Calculated properties

Q: What does RPA@r2SCAN give for ordered VMo0.5W0.5 in #47?
A: The energy of mixing from VMo and VW in the Cmmm structure is -4.176 meV/atom.